single Zr atom on Se-deficient freestanding monolayer InSe, one Se atom removed from the top surface, at the highest point of the minimum-energy path through the sheet; r2SCAN+rVV10; atom height above the monolayer mid-plane: 2.73 angstrom; q_Bader(Zr): 1.35 e; Hirshfeld magnetic moment of Zr: 0.00 μB; N↑ − N↓: 0.0 μB; d_min(Zr–Se): 2.73 angstrom; d_min(Zr–In): 2.75 angstrom